- Pd2CuB in Pnma: r2SCAN crystal density 10.00 g/cm³, energy above the convex hull of competing phases 68 meV atom⁻¹, cohesive energy 4.72 eV atom⁻¹, DOS(EF) 0.36 per eV per atom
- Sc3HfZrCN4 in R3m: r2SCAN crystal density 6.67 g/cm³, energy above the convex hull of competing phases 14 meV atom⁻¹, cohesive energy 7.03 eV atom⁻¹, DOS(EF) 0.12 per eV per atom
- wurtzite-stannite Cu2HgSiSe4: r2SCAN crystal density 6.19 g/cm³, energy above the convex hull of competing phases -3 meV atom⁻¹, cohesive energy 3.23 eV atom⁻¹ [experiment: density = 6.248 g/cm³ (wurtz-stannite, 300 K, X-ray)]
- Mg4Zn3O7 in Cmmm: r2SCAN crystal density 5.07 g/cm³, energy above the convex hull of competing phases 40 meV atom⁻¹, cohesive energy 4.58 eV atom⁻¹
- CrWO6 in C2/m: r²SCAN+rVV10 crystal density 5.30 g/cm³, energy above the convex hull of competing phases 74 meV atom⁻¹, cohesive energy 5.60 eV atom⁻¹
- CrZn12 in Im-3, nonmagnetic calculation: r2SCAN crystal density 7.33 g/cm³, cohesive energy 1.47 eV atom⁻¹, DOS(EF) 0.331 per eV per atom
- Sr2Sb2O7 in Fd-3m: PBEsol crystal density 5.90 g/cm³, energy above the convex hull of competing phases 69 meV atom⁻¹, DOS(EF) 0.20 per eV per atom
- Nb7Pd4Pt12Au4 in C2/m: r2SCAN crystal density 16.26 g/cm³, energy above the convex hull of competing phases 16 meV atom⁻¹, DOS(EF) 0.41 per eV per atom
- CaYAlTiO6 in Pc: r2SCAN crystal density 4.68 g/cm³, energy above the convex hull of competing phases 9 meV atom⁻¹, cohesive energy 6.69 eV atom⁻¹
- LN-type ZnTiO3: r²SCAN+U crystal density 5.21 g/cm³, energy above the convex hull of competing phases 37 meV atom⁻¹ [experiment: ZnTiO3 (R-3): density = 5.12 g/cm³ (298 K)]
- PdBiSb in P2_13: r2SCAN crystal density 9.86 g/cm³, cohesive energy 3.22 eV atom⁻¹, DOS(EF) 0.34 per eV per atom
- Sr3Al10Si2 in I4/mmm: r2SCAN crystal density 3.03 g/cm³, energy above the convex hull of competing phases 29 meV atom⁻¹, cohesive energy 3.64 eV atom⁻¹, DOS(EF) 0.29 per eV per atom
- CuSc7Zr8N16 in P-3m1: r2SCAN crystal density 5.78 g/cm³, energy above the convex hull of competing phases 36 meV atom⁻¹, cohesive energy 6.77 eV atom⁻¹, DOS(EF) 0.20 per eV per atom
- Ba3SbTe in P3m1: r²SCAN+rVV10 crystal density 4.09 g/cm³, energy above the convex hull of competing phases 179 meV atom⁻¹, cohesive energy 3.73 eV atom⁻¹, DOS(EF) 0.40 per eV per atom
- YCuO2 in P63/mmc: r²SCAN+U crystal density 4.99 g/cm³, energy above the convex hull of competing phases 16 meV atom⁻¹
- Sr3Al2As4 in C2/c: r2SCAN crystal density 4.22 g/cm³, cohesive energy 3.84 eV atom⁻¹ [experiment: density = 4.259 g/cm³ (monoclinic, 200 K, from X-ray cell)]